Simulation summary

FeTaSe3 in Cmc2_1; r2SCAN+rVV10; plasma frequency 0.66 eV; rms Fermi velocity 1.74 ×10⁵ m/s; resistivity times mean free path 215 ×10⁻¹⁶ Ω m²; lowest plasma frequency 0.35 eV; highest plasma frequency 0.90 eV; resistivity times mean free path along best axis 133 ×10⁻¹⁶ Ω m²
Nb9PdAs7 in P-6; r²SCAN; plasma frequency 1.51 eV; rms Fermi velocity 1.88 ×10⁵ m/s; resistivity times mean free path 43.6 ×10⁻¹⁶ Ω m²; lowest plasma frequency 1.13 eV; highest plasma frequency 2.08 eV; resistivity times mean free path along best axis 23.8 ×10⁻¹⁶ Ω m²
Mg2Cu7Al12 in P-6; r²SCAN; plasma frequency 4.71 eV; rms Fermi velocity 7.20 ×10⁵ m/s; resistivity times mean free path 17.7 ×10⁻¹⁶ Ω m²; lowest plasma frequency 3.67 eV; highest plasma frequency 6.30 eV; resistivity times mean free path along best axis 10.6 ×10⁻¹⁶ Ω m²
Ni2RuRh in Cm; r²SCAN; plasma frequency 4.97 eV; rms Fermi velocity 3.36 ×10⁵ m/s; resistivity times mean free path 7.37 ×10⁻¹⁶ Ω m²; lowest plasma frequency 2.76 eV; highest plasma frequency 5.97 eV; resistivity times mean free path along best axis 5.33 ×10⁻¹⁶ Ω m²
Y2Nb2Ge2C in I4/mmm; r²SCAN; plasma frequency 3.08 eV; rms Fermi velocity 3.69 ×10⁵ m/s; resistivity times mean free path 21.0 ×10⁻¹⁶ Ω m²; lowest plasma frequency 3.04 eV; highest plasma frequency 3.10 eV; resistivity times mean free path along best axis 19.6 ×10⁻¹⁶ Ω m²
Zr6Pt7Al16 in Fm-3m; r²SCAN; plasma frequency 2.70 eV; rms Fermi velocity 3.60 ×10⁵ m/s; resistivity times mean free path 29.4 ×10⁻¹⁶ Ω m²
VWFe in P4/nmm; r²SCAN; plasma frequency 4.87 eV; rms Fermi velocity 5.40 ×10⁵ m/s; resistivity times mean free path 12.2 ×10⁻¹⁶ Ω m²; lowest plasma frequency 4.38 eV; highest plasma frequency 5.10 eV; resistivity times mean free path along best axis 11.1 ×10⁻¹⁶ Ω m²
Ba3In11 in Immm; r²SCAN; plasma frequency 3.85 eV; rms Fermi velocity 6.42 ×10⁵ m/s; resistivity times mean free path 23.0 ×10⁻¹⁶ Ω m²; lowest plasma frequency 3.37 eV; highest plasma frequency 4.25 eV; resistivity times mean free path along best axis 20.7 ×10⁻¹⁶ Ω m²
Mg4NiSn in Immm; r²SCAN; plasma frequency 3.13 eV; rms Fermi velocity 5.62 ×10⁵ m/s; resistivity times mean free path 30.0 ×10⁻¹⁶ Ω m²; lowest plasma frequency 2.76 eV; highest plasma frequency 3.62 eV; resistivity times mean free path along best axis 25.4 ×10⁻¹⁶ Ω m²
LaIr2P2 in P4/nmm; r²SCAN; plasma frequency 3.38 eV; rms Fermi velocity 4.60 ×10⁵ m/s; resistivity times mean free path 21.0 ×10⁻¹⁶ Ω m²; lowest plasma frequency 2.25 eV; highest plasma frequency 3.82 eV; resistivity times mean free path along best axis 16.3 ×10⁻¹⁶ Ω m²
Sr3Rh4As4 in Pmmm; r²SCAN; plasma frequency 3.17 eV; rms Fermi velocity 4.18 ×10⁵ m/s; resistivity times mean free path 22.0 ×10⁻¹⁶ Ω m²; lowest plasma frequency 2.33 eV; highest plasma frequency 4.21 eV; resistivity times mean free path along best axis 13.2 ×10⁻¹⁶ Ω m²
Zr5Ir6In in Immm; r²SCAN; plasma frequency 3.70 eV; rms Fermi velocity 3.74 ×10⁵ m/s; resistivity times mean free path 16.0 ×10⁻¹⁶ Ω m²; lowest plasma frequency 2.74 eV; highest plasma frequency 5.01 eV; resistivity times mean free path along best axis 9.24 ×10⁻¹⁶ Ω m²
La5Ga5Al2 in C2/m; r²SCAN; plasma frequency 2.84 eV; rms Fermi velocity 3.74 ×10⁵ m/s; resistivity times mean free path 23.8 ×10⁻¹⁶ Ω m²; lowest plasma frequency 2.24 eV; highest plasma frequency 3.56 eV; resistivity times mean free path along best axis 15.1 ×10⁻¹⁶ Ω m²
SrCuAlGe2 in I-4m2; r²SCAN; plasma frequency 3.39 eV; rms Fermi velocity 5.34 ×10⁵ m/s; resistivity times mean free path 25.3 ×10⁻¹⁶ Ω m²; lowest plasma frequency 3.04 eV; highest plasma frequency 3.56 eV; resistivity times mean free path along best axis 24.2 ×10⁻¹⁶ Ω m²
Nb6Si5 in Ibam; r²SCAN; plasma frequency 2.51 eV; rms Fermi velocity 2.76 ×10⁵ m/s; resistivity times mean free path 23.6 ×10⁻¹⁶ Ω m²; lowest plasma frequency 2.01 eV; highest plasma frequency 2.94 eV; resistivity times mean free path along best axis 18.9 ×10⁻¹⁶ Ω m²
Y5Au2Sb in I4/mcm; r²SCAN; plasma frequency 2.08 eV; rms Fermi velocity 2.27 ×10⁵ m/s; resistivity times mean free path 28.0 ×10⁻¹⁶ Ω m²; lowest plasma frequency 1.88 eV; highest plasma frequency 2.43 eV; resistivity times mean free path along best axis 22.0 ×10⁻¹⁶ Ω m²
AgGeTeSe in P4mm; r2SCAN+rVV10; plasma frequency 4.98 eV; rms Fermi velocity 8.01 ×10⁵ m/s; resistivity times mean free path 17.7 ×10⁻¹⁶ Ω m²; lowest plasma frequency 0.75 eV; highest plasma frequency 6.07 eV; resistivity times mean free path along best axis 11.9 ×10⁻¹⁶ Ω m²
PaHSeBr in R3m; r2SCAN+rVV10; plasma frequency 0.69 eV; rms Fermi velocity 0.97 ×10⁵ m/s; resistivity times mean free path 124 ×10⁻¹⁶ Ω m²; lowest plasma frequency 0.33 eV; highest plasma frequency 0.81 eV; resistivity times mean free path along best axis 99.2 ×10⁻¹⁶ Ω m²
Sr2CaAu4Zn3 in P-4m2; r²SCAN; plasma frequency 4.10 eV; rms Fermi velocity 5.53 ×10⁵ m/s; resistivity times mean free path 17.6 ×10⁻¹⁶ Ω m²; lowest plasma frequency 3.46 eV; highest plasma frequency 4.39 eV; resistivity times mean free path along best axis 15.4 ×10⁻¹⁶ Ω m²
PtRuO4 in Cmmm; r²SCAN; plasma frequency 0.34 eV; rms Fermi velocity 1.15 ×10⁵ m/s; resistivity times mean free path 527 ×10⁻¹⁶ Ω m²; lowest plasma frequency 0.30 eV; highest plasma frequency 0.36 eV; resistivity times mean free path along best axis 465 ×10⁻¹⁶ Ω m²
YNb2N4 in Cmcm; r²SCAN; plasma frequency 2.66 eV; rms Fermi velocity 4.18 ×10⁵ m/s; resistivity times mean free path 34.1 ×10⁻¹⁶ Ω m²; lowest plasma frequency 1.33 eV; highest plasma frequency 4.14 eV; resistivity times mean free path along best axis 15.9 ×10⁻¹⁶ Ω m²
Sc2MgPt4Ga in R-3m; r²SCAN; plasma frequency 6.09 eV; rms Fermi velocity 7.42 ×10⁵ m/s; resistivity times mean free path 10.1 ×10⁻¹⁶ Ω m²
Sc2Fe2GeSiC in Cm; r²SCAN; plasma frequency 2.42 eV; rms Fermi velocity 2.88 ×10⁵ m/s; resistivity times mean free path 25.9 ×10⁻¹⁶ Ω m²; lowest plasma frequency 1.79 eV; highest plasma frequency 2.78 eV; resistivity times mean free path along best axis 20.0 ×10⁻¹⁶ Ω m²
YPd2GeSi in I4mm; r²SCAN; plasma frequency 5.49 eV; rms Fermi velocity 6.82 ×10⁵ m/s; resistivity times mean free path 11.4 ×10⁻¹⁶ Ω m²; lowest plasma frequency 4.65 eV; highest plasma frequency 6.87 eV; resistivity times mean free path along best axis 7.70 ×10⁻¹⁶ Ω m²